Calculated properties

Cr-Fe-Ni compound CrFe₅Ni (space group R3m, No. 160); MEAM (force field); lowest optical phonon frequency at Γ (imaginary shown as negative): 46.74 cm-1
Y-Ti-Li compound Y₂TiLi₆ (space group P6/mmm, No. 191); DFT (PBEsol); lowest optical phonon frequency at Γ (imaginary shown as negative): 42.36 cm-1
Ag₂SrSiS₃Se (space group P1, No. 1); MACE-MPA-0+D3(BJ) (machine-learned potential); lowest optical phonon frequency at Γ (imaginary shown as negative): 36.33 cm-1
Ag-Zn compound AgZn₅ (space group P-62m, No. 189); DFT-LDA; lowest optical phonon frequency at Γ (imaginary shown as negative): 125.7 cm-1
tantalum vanadium germanide (TaVGe) (space group Imma, No. 74); DFT (PBEsol); lowest optical phonon frequency at Γ (imaginary shown as negative): 98.53 cm-1
Mg-Au-Ga compound MgAu₂Ga (space group Fm-3m, No. 225); HSE06 hybrid DFT; lowest optical phonon frequency at Γ (imaginary shown as negative): 64.23 cm-1
nickel hafnium silicide (Ni₂HfSi) (space group Pmma, No. 51); MACE-MPA-0 (machine-learned potential); lowest optical phonon frequency at Γ (imaginary shown as negative): -64.46 cm-1
Ti-Co compound TiCo₇ (space group Fm-3m, No. 225); DFT (PBEsol); lowest optical phonon frequency at Γ (imaginary shown as negative): 113.7 cm-1
Ta-W-Co compound Ta₂WCo₉ (space group R3m, No. 160); MACE-MPA-0 (machine-learned potential); lowest optical phonon frequency at Γ (imaginary shown as negative): 85.45 cm-1
Rh-Sn compound Rh₇Sn₃ (space group C2/m, No. 12); MACE-MPA-0 (machine-learned potential); lowest optical phonon frequency at Γ (imaginary shown as negative): 66.41 cm-1
HfScSrBaO₆ (space group F-43m, No. 216); HSE06 hybrid DFT; lowest optical phonon frequency at Γ (imaginary shown as negative): -82.36 cm-1
CdAuAgSiSe₄ (space group I-4, No. 82); r2SCAN meta-GGA; lowest optical phonon frequency at Γ (imaginary shown as negative): -27.08 cm-1
Al₄Ga₄TeSe₇ (space group P3m1, No. 156); PET-MAD-S 1.6+D3(BJ) (machine-learned potential); lowest optical phonon frequency at Γ (imaginary shown as negative): 12.71 cm-1
krypton (Kr) (space group P6₃/mmc, No. 194); rVV10; lowest optical phonon frequency at Γ (imaginary shown as negative): 27.43 cm-1
lithium cobalt carbide (Li₃CoC₄) (space group Immm, No. 71); DFT (PBEsol); lowest optical phonon frequency at Γ (imaginary shown as negative): 169.9 cm-1
C₂₄H₁₀F₂₄N₁₀Rh₂ (space group P-1, No. 2); rVV10; lowest optical phonon frequency at Γ (imaginary shown as negative): 23.72 cm-1